DFT results

Q: What does r2SCAN+rVV10 give for CsCu7 (space group P-3m1)?
A: The enthalpy of formation is 0.04 eV/atom.

Task: estimate the r2SCAN+rVV10 result for Sc4Cr5Re2O28 (space group P1, No. 1).
Answer: enthalpy of formation -2.30 eV/atom

Q: What does r2SCAN+rVV10 give for ErNb4Se8 (space group P6_3/mmc, No. 194)?
A: The enthalpy of formation is -1.27 eV/atom.

Q: What does DFT-r2SCAN give for Rh2CuBi6 (space group Cm, No. 8)?
A: The enthalpy of formation is -0.06 eV/atom.

Q: What does r2SCAN+rVV10 give for BiSb2Te3 (space group P-3m1, No. 164)?
A: The enthalpy of formation is -0.16 eV/atom.

Q: What does DFT-r2SCAN give for Ta4Ag3Al4C2 (space group R3m, No. 160)?
A: The enthalpy of formation is -0.37 eV/atom.

Q: What does DFT-r2SCAN give for Bi2O3 (space group P-1, No. 2) (spin-unpolarized)?
A: The enthalpy of formation is -1.25 eV/atom.
Experiment gives Bi2O3 (P21/c) a formation enthalpy of -573.9 kJ/mol.

Q: What does DFT-r2SCAN give for V12Re3Ru (space group Pm-3m, No. 221)?
A: The enthalpy of formation is -0.32 eV/atom.

Q: What does DFT-r2SCAN give for Sc7C2O6 (space group Fm-3m, No. 225)?
A: The enthalpy of formation is -2.86 eV/atom.

Task: estimate the r2SCAN+rVV10 result for MoTeF12 (space group P2_1/m, No. 11).
Answer: enthalpy of formation -2.46 eV/atom

Q: What does r2SCAN+rVV10 give for wurtzite ZnPo?
A: The enthalpy of formation is -0.27 eV/atom.

Task: estimate the DFT-HSE06 result for BaHgCd2GeS6 (space group Cc).
Answer: enthalpy of formation -0.88 eV/atom